## Ti2ZrAl6 (P6/mmm)
HISS results
computed band gap: 0.0 eV

## Hf2Pt2Se7Te (P3m1), at 4 GPa
rVV10 results
lowest optical phonon at the zone centre (negative if imaginary): 25.75 cm⁻¹

## ordered Ga0.5Al0.5As0.75Sb0.25 (Fmm2, #42)
PET-MAD-S 1.6 (machine-learned potential) results
formation energy: -0.4 eV/atom

## CuC2N3 (Cmcm, #63), (001) in-plane biaxial strain of +2%
HSE06+BSE results
binding energy of the lowest direct exciton: 0.884 eV
energy of the lowest bright exciton: 3.290 eV
refractive index at 589 nm with excitons: 2.221

## VZr2B4 (Immm, #71)
DFT (PBEsol) results
density of states within about 0.2 eV of the Fermi level: 0.420 states/eV per atom
shear modulus (Hill average): 151.3 GPa
Young's modulus (Hill average): 364.7 GPa
Poisson's ratio (Hill average): 0.205
longitudinal speed of sound in a polycrystal: 8.188 km/s
transverse speed of sound in a polycrystal: 4.988 km/s

## Cd4SSe2Te (P-4m2)
PET-MAD-S 1.6 (machine-learned potential) results
remark: without LO-TO splitting
highest zone-center phonon: 244 cm-1

## Mo2RuNb (P4/mmm, #123)
DFT (PBEsol) results
bulk modulus: 263 GPa

## Ge11Si5 (P3m1)
HSE06 hybrid DFT results
remark: doubtful: it includes the strain energy of another functional's geometry
formation energy: 0.0 eV/atom